DFT results

## ZrB2 on α-Ga2O3(0001)
r²SCAN results
interface energy: -1.84 J/m²

## GaN(0001) contacted by YSb
r²SCAN results
interface energy: 0.78 J/m²